Simulation summary

- C5H12Cl2N4OZn (P-1), at 1.5 GPa: PET-OMat-S+D3(BJ) (machine-learned potential) (remark: without LO-TO splitting) highest optical phonon frequency at Γ 3497 cm^-1